[r2SCAN meta-GGA] diamond cubic elemental silicon [Fd-3m, #227], substitutional Sb dopant neighboring a substitutional Bi dopant, overall spin moment 0 μB when the defect charge is +2, 1 μB when it is +1 (remark: the pair isn't bound at some charges; depends on the cell's size; such barriers missed their lab check, and real ones can be far lower): Marcus capture barrier (electron capture at charge +2) = 0.96 eV, classical capture barrier from the configuration-coordinate curves (hole capture at charge +1) = 0.85 eV, Marcus capture barrier (hole capture at charge +1) = 2.13 eV
[TASK on r²SCAN geometries] InGaZnO4 (R3m) with W on 6.25% of the Zn sites (7.7×10²⁰ cm⁻³), crystal with Ga and Zn in separate layers, periodic array of neutral dopants, at the undoped r2SCAN lattice, site symmetry 3m, no spin-orbit coupling (remark: not checked against measurements): band velocity relative to the undoped band's (corrected for the array's band folding, at the Fermi surface) = 1, spectral weight kept by the unfolded band (at the Fermi surface) = 97 %, share of the band on W (at the Fermi surface) = 1.1 %, share of the band on the replaced atom before doping (at the Fermi surface) = 0.5 %
[r2SCAN meta-GGA] polar orthorhombic ZrO2 (S.G. 29, Pca21), 1.56% O site vacancies, uncompensated, (001) film, -2% biaxial strain, Zr32O63 supercell, uniform switching with O crossing the cation planes via Pbcm (remark: the same calculation in r2SCAN+rVV10 missed its lab check; real films switch at far lower fields): intrinsic coercive field from the path's steepest slope (forward) = 16.5 MV/cm, intrinsic coercive field from the path's steepest slope (backward) = 16.6 MV/cm
[LDA on r²SCAN+rVV10 geometries] parallel-plate capacitor of wurtzite-type AlN(0001) with both Pt(111) plates grounded, 8 cation planes thick, fcc Pt strained to fit the film, abrupt single-domain model, with 2/3 N added for each outermost cation at its top interface, polarized away from the top interface (remark: the same calculation in HSE06 missed its lab check; an electrode reconstructed): electron barrier (interface that the polarization points away from) = 3.37 eV, electron barrier (interface that the polarization points toward) = 3.06 eV, hole barrier (interface that the polarization points away from) = 0.94 eV, hole barrier (interface that the polarization points toward) = 1.25 eV
[r2SCAN meta-GGA] InP (indium monophosphide) [F-43m, #216], ordered B-for-In substitution (1 per 8 In sites), electrically neutral F-43m cell of In7BP8, shear loading along [11-2] on (111), fully relaxed apart from the imposed shear: true shear stress (at 21% shear strain) = 3.92 GPa, true shear stress (at 24.5% shear strain) = 4.18 GPa, true shear stress (at 28% shear strain) = 4.36 GPa, true shear stress (at 29.8% shear strain) = 4.39 GPa
[DFT (PBEsol)] wurtzite GaN with Sr on 25% of the cation sites and Ti on 25% of the cation sites, stress-free, one quasi-random Ga24Sr12Ti12N48 cell (remark: not checked against measurements): static permittivity perpendicular to c (at fixed strain) = 13.92, static permittivity along c (at fixed strain) = 16.24
[r2SCAN meta-GGA] amorphous oxide of In and Ga in the atomic ratio 2:1, O atom (neighbours Ga at 1.81 Å (which has 4 O), In at 2.05 Å (6 O), In at 2.08 Å (6 O); 3.52 Å from the defect) at an O vacancy (charge +2; the missing O was bonded to 2 In and 1 Ga; nearest metals Ga at 1.9 Å, In at 2.5 Å, In at 2.8 Å, In at 3.2 Å and In at 3.6 Å) (remark: not checked against measurements; a learned potential made the glass; includes a lasting rearrangement of the glass; without the cell's charged background, about 0.2 eV higher per unit of positive charge; with the core hole its sign may differ): initial-state O 1s binding-energy shift (relative to its element's mean in the defect-free film) = -0.59 eV, initial-state O 1s binding-energy shift (relative to the same atom without the defect) = -0.81 eV
[rev-vdW-DF2] reaction Co(CH3N(CH2)CH2CH2N(CH3)CH3)* → Co* + CH3N(CH2)CH2CH2N(CH3)CH3* on Al/Co-terminated CoAl(110) precovered with 4.4 AlCl per nm², in-plane cell area 0.91 nm² (remark: this method missed its lab check on clean surfaces' barriers; a lower path may have been missed; DFT didn't follow the whole path): activation barrier from the adsorbed reactant = 1.36 eV, reverse activation barrier from the separately adsorbed products = 1.10 eV
[r2SCAN meta-GGA] diamond-cubic germanium [Fd-3m, #227], As-vacancy complex, expt. lattice, Q = -1 (remark: such values missed their lab check; the ground state's spin is unsure; one k-point can split like atoms by about 0.3 eV): initial-state Ge 2p binding-energy shift from the perfect crystal (mean over 2 atoms 4.1 Å from the defect's centre, the highest in value of 3 sorts there) = -0.17 eV, initial-state Ge 2p binding-energy shift from the perfect crystal (one atom 4.9 Å from the defect's centre, the lower in value of 2 sorts there) = -0.47 eV, initial-state Ge 2p binding-energy shift from the perfect crystal (one atom 4.9 Å from the defect's centre, the higher in value of 2 sorts there) = -0.32 eV, initial-state Ge 2p binding-energy shift from the perfect crystal (one atom 5.0 Å from the defect's centre) = -0.31 eV, initial-state Ge 2p binding-energy shift from the perfect crystal (one atom 5.8 Å from the defect's centre) = -0.32 eV
[r2SCAN meta-GGA] rock-salt magnesium monoxide, H in an interstitial position, overall spin moment 0 μB when the defect charge is +1, 1 μB when it is 0 (remark: one charge is never the lowest (negative U); this method missed its lab check): transition level above valence band (+1/0) = 4.54 eV, transition level below conduction band (+1/0) = 1.15 eV
[r2SCAN meta-GGA] amorphous oxide of In and Ga in the atomic ratio 1:1, In atom (bonded to 4 O; 3.51 Å from the defect) at an O vacancy (charge 0; the missing O was bonded to 1 In and 2 Ga; nearest metals Ga at 1.5 Å, Ga at 1.7 Å, In at 2.3 Å, In at 3.5 Å and In at 3.6 Å) (remark: not checked against measurements; a learned potential made the glass; with the core hole its sign may differ): initial-state In 1s binding-energy shift (relative to its element's mean in the defect-free film) = 0.12 eV, initial-state In 1s binding-energy shift (relative to the same atom without the defect) = 0.05 eV
[HSE06-D3(BJ) on r²SCAN+rVV10 geometries] one Cl atom on free-standing graphene with a six-atom hole (one ring) whose 6 rim atoms each carry one H (remark: r2SCAN+rVV10 missed the one such barrier measured; partly strain, at r2SCAN+rVV10's lattice constant): energy relative to an adatom on the pristine sheet (at the transition state for passing through) = 0.88 eV
[r²SCAN+rVV10//rev-vdW-DF2] the reaction ZrF4* + H* → ZrF3* + HF* on Al-terminated D023-ZrAl3(110) (remark: this method puts whole depositions too far uphill): reaction energy (each species adsorbed separately) = 2.78 eV
[HSE06 hybrid DFT] tetragonal rutile tin(IV) oxide, Os incorporated on the Sn sublattice, total spin moment of 2 μB in the +2 charge state and 3 μB in the +1 charge state, with a metastable structure in the +2 charge state (remark: such values missed their lab check): relaxation energy (charge +2, from the geometry of charge +1) = 0.80 eV, Huang Rhys factor (charge +2, from the geometry of charge +1) = 16, effective phonon energy (charge +2, along the +2/+1 configuration coordinate) = 43 meV, relaxation energy (charge +1, from the geometry of charge +2) = 0.88 eV, Huang Rhys factor (charge +1, from the geometry of charge +2) = 17, effective phonon energy (charge +1, along the +2/+1 configuration coordinate) = 44 meV
[HSE06 ΔSCF on r²SCAN+rVV10 geometries] clean GaN(10-10), surface N atom (bonded to 3 Ga, and to C of the adsorbate; 0.1 Å above the adsorbate-free surface's top heavy atom) beside reacted Pt(MeCp)Me3 (split into C8H13Pt (on Ga and N) and CH3 (on Ga)), surface coverage 1.01 nm⁻² (remark: its lab check passed, but had no case like this; other products may be lower): core-level N 1s binding energy (from the vacuum level of the adsorbate-free surface, calibrated to one measured line) = 403.07 eV, core-level N 1s binding-energy shift (relative to the substrate's own line) = 1.29 eV
[r2SCAN meta-GGA] BN [F-43m], Ti on B's site, in its lowest form at each charge (remark: not checked against measurements): transition level above valence band (+1/0) = 2.89 eV, pressure coefficient of the transition level's height above the valence band (+1/0) = 5 meV/GPa, pressure coefficient of the transition level's depth below the conduction band (+1/0) = -1 meV/GPa
[transition-state theory with Eckart tunneling on ωB97M-V//ωB97X-D3(BJ)] gas-phase oxidative addition MoHCp(CO)2 + CH3CH2I → MoH(C2H5)CpI(CO)2 (remark: this method missed its lab check on rates; may be far slower at low pressure; backside and radical paths weren't searched): log10 of the reaction probability per collision (100 °C, high-pressure limit) = -11.4, log10 of the reaction probability per collision (200 °C, high-pressure limit) = -10.3, log10 of the reaction probability per collision (300 °C, high-pressure limit) = -9.6, log10 of the reaction probability per collision (400 °C, high-pressure limit) = -9.0
[LDA + Kubo-Greenwood on PBEsol geometries] TiN (titanium(III) nitride) [Fm-3m, #225], random substitution of nitrogen by sulfur, c = 12.0/100 per lattice site, or 24% relative to N sites only, static ions, directional average: residual resistivity = 88.5 μΩ cm, residual resistivity per defect concentration = 7.4 μΩ cm per % of sites
[HSE06-D3(BJ)//r²SCAN+rVV10] clean In0.5Ga0.5As(110) surface, etch step CHF3(g) → CHF2 (on 1 As) + F (on 1 Ga) (CHF3 breaking its C-F bond), simulation cell of 1.46 nm² (remark: its k-points omit Γ, so the gap may be too wide; the alloy is an ordered stand-in): computed gap of the thin slab with its surface states (before the step) = 1.97 eV, highest occupied level of the slab (before the step, relative to vacuum) = -5.54 eV, lowest unoccupied level of the slab (before the step, relative to vacuum) = -3.56 eV, computed gap of the thin slab with its surface states (at the transition state) = 1.99 eV, computed gap of the thin slab with its surface states (with the products adsorbed) = 2.00 eV
[RPBE//r²SCAN+rVV10] initially bare diamond(100), with symmetric dimers (2×1), after adsorbing 15.8 HF per nm², removal of one surface atom as CF2(g), surface area of 1.01 nm² per cell (remark: not checked against measurements; an upper bound; r2SCAN+rVV10's magnetism here may be an artefact): removal energy (at the easiest site found, with any ligands taken from the surface) = 5.00 eV
[r²SCAN+rVV10] shorted metal-ferroelectric-metal structure of Pca2_1 Hf0.5Zr0.5O2(111) with Ru(0001) as top and bottom electrodes, 6 cation planes thick, ordered alloy, hcp Ru strained to fit the film, abrupt single-domain model, polarization counted from cubic fluorite, polarized from bottom to top, with one O vacancy just under cation plane 2 from the bottom (by its place in the cubic fluorite), on a site that is threefold in the bulk, one per 45 Å², neutral cell (remark: not checked against measurements; the defect may be spread over several sites): number of electrons that the defect gives the bottom electrode's own atoms (Bader) = 0.88, number of electrons that the defect gives the top electrode's own atoms (Bader) = 0.02
[ωB97X-D3(BJ)] product adduct in the gas-phase ligand-exchange reaction of ReF6 with Al(CH3)2Cl to give ReClF5 and Al(CH3)2F, multiplicity = 2: Al-F distance (bond that the reaction forms) = 1.83 Å, Al-F Mayer bond order (bond that the reaction forms) = 0.55
[rev-vdW-DF2] clean TiC(100) surface, ordered monolayer of the amine C12H27N (R-NH2 → RNH2*, R = dodecyl), packing density 5.36 molecules/nm², 1 per supercell (remark: this kind of calculation missed its lab check): monolayer thickness (from the uncoated surface's top atom to the molecules', not counting H) = 16.3 Å
[rev-vdW-DF2//r²SCAN+rVV10] β-ZrF4(100) with one additional formula unit of ZrF4, reaction Zr* + 4 F* + 2 HI(g) → ZrF2I2(g) + 2 HF(g) at the added Zr atom (originally bonded to 6 F), surface area of 1.54 nm² per cell (remark: r2SCAN+rVV10 missed its lab check on which materials etch): overall reaction energy per atom removed = 2.05 eV
[r²SCAN+rVV10] amorphous Si3N4 surface with 4.3 F/nm² and 4.3 NH/nm², etch step (*N)2(*NH)SiF + F2(g) → (*N)2SiF2···*NHF (F2 adding across the Si-N back bond (to *NH)), at the Si initially bonded to F (1.59 Å) and three N (1.69, 1.80 and 1.84 Å), 1.16 nm² cell (remark: its edge-sharing tetrahedra may be unusually reactive; one patch of a glass that a learned potential made; one site of one small amorphous model; other bonds change too; the surface is metastable, as it has a lower form): zero-point correction to the reaction energy (from the separated reactants to the product) = 0.09 eV
[r²SCAN molecular dynamics] bare Ta(100), recoil ejection of Ta from the surface, kick along the outward normal to the Ta atom, which has 9 Ta-Ta bonds to the surface and is outermost, 0.87 nm² cell at 0 K, one trajectory after a recoil of 9.841 eV: force pulling the Ta back (at 16.53 fs) = 3.57 eV/Å, force pulling the Ta back (at 35.06 fs) = 3.78 eV/Å, force pulling the Ta back (at 52.64 fs) = 3.43 eV/Å, force pulling the Ta back (at 77.42 fs) = 2.76 eV/Å, force pulling the Ta back (at 107.81 fs) = 1.94 eV/Å, force pulling the Ta back (at 143.53 fs) = 1.30 eV/Å
[r2SCAN meta-GGA] interstitial O near the interface of SiO2 on Si0.75Ge0.25(110) strained to Si, 3.3 Å into the amorphous SiO2 from interface 1, bonded to 2 Si at charge 0, bonded to 2 Si at charge -2, Fermi level at the VBM of Si0.75Ge0.25, against O2 molecules (remark: one site in one model; its rebonding leaves an atom further out short of a bond; not converged with the cell's size; not checked against measurements): formation energy (charge -2) = -1.61 eV
[r²SCAN + T-matrix and Boltzmann transport] cubic indium sesquioxide, Si in an interstitial position, net charge +4 per defect, number density 1 x 10^20/cm^3, scattering by free charge carriers excluded (remark: this method missed its lab check on dopants that give free carriers; the defect's scattering is probably a little low): mean phonon-defect scattering rate from the force-constant change alone (0.5 THz) = 0.31 ns⁻¹, mean phonon-defect scattering rate from the force-constant change alone (1 THz) = 6.4 ns⁻¹, mean phonon-defect scattering rate from the force-constant change alone (1.5 THz) = 48 ns⁻¹, mean phonon-defect scattering rate from the force-constant change alone (2 THz) = 110 ns⁻¹, mean phonon-defect scattering rate from the force-constant change alone (3 THz) = 180 ns⁻¹, mean phonon-defect scattering rate from the force-constant change alone (4 THz) = 160 ns⁻¹
[r²SCAN+rVV10] wurtzite Al0.75Sc0.25N doped with Hf (6.25% of cation sites), charge-compensated by cation vacancies (2.08% of cation sites), (0001) layer, -2% biaxial strain, one quasi-random Al32Sc12Hf3N48 structure, lowest polarization-inversion path found with no constraint on the path, 48 formula units (remark: not checked against measurements): switching barrier = 70.9 meV per formula unit
[RPBE//rev-vdW-DF2] HCOO* on Ir(211) at an EtCp precoverage of 1.6 nm⁻², in-plane cell area 1.82 nm² (remark: the same calculation in rev-vdW-DF2 missed its lab check on clean surfaces): formation energy (against H2O(g), CH4(g) and H2(g)) = 1.28 eV
[PBEsol at r²SCAN's lattice] monoclinic zirconium oxide, Si incorporated on the Zr sublattice neighboring Cl incorporated on the O sublattice, charge -1, at a 3-fold site of O, C1 symmetry, local vibrational mode: the only one, mainly a stretch of O-Si (remark: its lab check passed, but had no case like this; may lie within the host's longitudinal optical band): harmonic wavenumber = 791 cm-1
[HSE06 ΔSCF on r²SCAN+rVV10 geometries] (0001) face of wurtzite-structure ZnO after hydroxylation, carrying 5.6 OH bridges per nm², surface Zn atom (bonded to 4 O; 1.3 Å below the adsorbate-free surface's top heavy atom; one of 3 alike) beside intact adsorbed Hf(NMe2)4, surface coverage 0.92 nm⁻² (remark: its lab check passed, but had no case like this; the slab has an unscreened polarization field; the slab's own field lowers the top's lines by roughly 0.2 eV against the substrate's; its calibration, in a metal, may not carry over; a bond of the surface opens; less sure, as electrons probably drifted into a level that the hole pulls down): core-level Zn 2p3/2 binding energy (from the vacuum level of the adsorbate-free surface, calibrated to one measured line) = 1024.61 eV